formula	space group	case	theory	workfunction [eV]
MgSnP	-	film with its surfaces parallel to the (10-11) planes, ~8 Å thick, indexed on the ordered crystal's axes, outermost Sn replaced by Ge	r²SCAN	4.21
Sn6AsTe3S2	C2/m	(010) surface plane, slab thickness = 12.7 Å	GGA-PBEsol	4.57
NbW2Mo3	Cmmm	(010) surface, 4.7 Å film	HISS	3.70
Co3Ni2Ag	P-6m2	(11-20) surface, 6.4 Å film	r²SCAN	4.29
MoPAs	C2/m	(110) surface plane, slab thickness = 11.8 Å	GGA-PBEsol	4.77
TaGeSb	P4/nmm	(100) surface plane, slab thickness = 11.1 Å	GGA-PBEsol	4.42
Ga5Ge	Cmmm	(010) surface plane, slab thickness = 6.0 Å	HSE	4.53
Ba2NiZn	R3m	(11-20) surface plane, slab thickness = 8.7 Å	r2SCAN-L	2.46